DFT results

formula; space group; case; method; remark; highest spin magnetic moment among all atomic sites [μB]; E_strained − E_unstrained [meV atom⁻¹]; mean in-plane stress (negative in compression) [GPa]
CsLiMnTe2; I-4m2; +1.6% (001) biaxial strain; DFT (PBEsol); not the ground state; 4.354; 2.011; 0.639